First-principles data

Formula, Symmetry, Theory, Remark, Formation energy [eV per atom], experiment
Au2In2Sb, P-3m1, r²SCAN+rVV10, -, -0.1, -
Pd2InAl, P4/mmm, DFT (LDA), -, -0.7, -
ScPd₅P, P4/mmm, DFT (r2SCAN), -, -0.8, -
HfTiNbIn, P4mm, hybrid DFT (HSE06), -, -0.2, -
Ta₆AlSn, Pm-3, DFT (LDA), doubtful: it includes the strain energy of another functional's geometry, -0.1, -
NiAl₇, C2/m, hybrid DFT (HSE06), doubtful: it includes the strain energy of another functional's geometry, -0.1, -
PbSnSSe, Pmm2, DFT (PBEsol), -, -0.5, -
ZnAl₂S₄, P-42m, DFT (PBEsol), -, -1.0, -
ordered Zr₂Se₀.₅S₀.₅, C2/m, PET-MAD-S 1.6 (machine-learned potential), -, -1.1, -
Pt3Si, Pm-3m, DFT (LDA), -, -0.4, Pt3Si (phase not stated): formation enthalpy -211 kJ/mol (298 K)
TiZrNi, I4mm, DFT (r2SCAN), -, -0.2, -
Ga2GeTe, I-42d, r²SCAN+D3(BJ), -, -0.2, -